First-principles data

## Cd2Al3GaTe8 [C2]
mBEEF results
hole mass (harmonic mean over directions): 0.378 m_e

## Sc₂C [P3̄m1], under an applied pressure of 16 GPa
HSE06 results
density of states within about 0.2 eV of the Fermi level: 0.412 states/eV per atom
mean Fermi velocity: 2.692 10⁵ m/s

## Co2Al3 [P-3m1]
r2SCAN results
volume: 13 Å³ per atom

## MnCo3Ga2 [P-3m1]
optB88-vdW results
density of states within about 0.4 eV of the Fermi level: 0.644 states/eV per atom
spin polarisation near the Fermi level: 37.87 %
largest spin moment on one atom: 2.870 μB